Computed values

The (0001) surface of Pd3AuBi6Sb2 [R-3] (film thickness 4.0 Å) was studied in r²SCAN+SOC (remark: doubtful: the cells may differ in a second way, such as a distortion that only some of them made, so their differences needn't come from the stated change), where its density of states within about 0.2 eV of the Fermi level equals 0.559 states/eV per atom.